DFT results

According to rev-vdW-DF2, BBB(a) → B2(a) + B(a) on the Ru(101̄5) facet (remark: this method missed its lab check) has a transition-state energy relative to the adsorbed reactant of 0.63 eV.